ωB97M-V//ωB97X-D3(BJ) gives gaseous TaCl3(OtBu) (name: (tert-butoxo)trichlorotantalum) a Ta 5d character of the orbital vacated on vertical ionization of 66 %, a Cl 3p character of the orbital vacated on vertical ionization of 18 %, a Ta 6s character of the orbital vacated on vertical ionization of 7 %, a proportion of the orbital losing an electron on vertical ionization that is not described by the free atoms' occupied shells of 5 % and an RMS radius of the vertically ionized orbital of 1.6 angstrom.